Sn2TiS2Se4 [C2/m, no. 12], 2D form, 1-layer
functional: DFT-LDA
density of states within about 0.2 eV of the Fermi level: 0.206 states/eV per atom

Y-Sc compound YSc4 [I4/mmm, no. 139], (110)-oriented surface, t_film = 9.3 Å
functional: DFT (r2SCAN)
mean distance to the nearest neighbour: 3.117 Å
distance between the film's outermost nuclei: 7.248 Å
shortest distance between two atoms: 3.040 Å

LuHOSe [P21/m, no. 11]
functional: TASK
remark: doubtful
hole mass (harmonic mean over directions): 0.795 m_e

barium silver copper antimonide BaAgCuSb2, slab cut parallel to the (100) plane, ≈7-Å-thick layer with the outermost Cu substituted by Au, indices in the ordered crystal's lattice basis
functional: HISS
density of states within about 0.2 eV of the Fermi level: 0.306 states/eV per atom

barium copper oxide Ba2CuO3 [Immm, no. 71], (100)-oriented surface, t_film = 7.5 Å
functional: MS-PBEl
work function: 1.95 eV

LuZnSn2 [P4/nmm]
functional: DFT-LDA
remark: doubtful: it includes the strain energy of another functional's geometry
energy of formation: -0.42 eV/atom

W-Fe-Co compound WFeCo2 [P4/mmm, no. 123], point defect Ni_Fe, substituted fraction x = 1/8
functional: SevenNet-l3i5 (machine-learned potential)
substitution energy: -0.33 eV

La-Pd-Ga-Sn compound La2Pd3Ga4Sn [P-4m2, no. 115], neutral point defect La_Ga (site 3 of 3), 30-atom supercell, referenced to the pure elements
functional: DFT (r2SCAN)
defect formation energy: 1.55 eV

lanthanum gold gallium silicide La2Au4Ga3Si [C222, no. 21], point defect In_Au (site 1 of 3), substituted fraction x = 1/12
functional: DFT (r2SCAN)
lattice constant a: 6.298 Å
lattice constant b: 6.301 Å
lattice constant c: 10.44 Å
mean distance from the doped site to its 4 nearest neighbours: 2.751 Å
change in volume per atom: 0.713 %

Ca2MgPd2 [Immm], (100) surface, 10.8 Å film
functional: hybrid DFT (HSE06)
remark: doubtful: it includes the strain energy of another functional's geometry
surface energy: 0.89 J/m2

VH4O2ICl [Cm]
functional: hybrid DFT (HSE06)
remark: not the ground state
calculated band gap: 3.55 eV

beryllium copper tin telluride BeCu2SnTe4 [I-4, no. 82], point defect Ni_Cu (site 1 of 2), substituted fraction x = 1/8
functional: DFT (r2SCAN)
net spin moment of the cell: 1 μB
largest spin moment on one atom: 0.774 μB

AlGa3PSb3 [Amm2, no. 38], point defect Ge_Sb (next to 4 Ga), substituted fraction x = 1/12
functional: BLYP+D3
remark: doubtful: it includes the strain energy of another functional's geometry
substitution energy: 0.35 eV

Mo-Ru-Ir-Al compound Mo5RuIrAl [Pmm2, no. 25], neutral point defect V_Ir, 32-atom supercell
functional: SCAN+rVV10
density of states within about 0.4 eV of the Fermi level: 0.700 states/eV per atom

calcium scandium oxide CaSc2O4 [Cmcm, no. 63], point defect Na_Ca, substituted fraction x = 1/6
functional: DFT (PBEsol)
substitution energy: 4.69 eV

wurtzite CdSe, (10-10)-oriented surface, t_film = 14.9 Å
functional: WC
remark: doubtful: it includes the strain energy of another functional's geometry
surface energy: 0.29 J/m2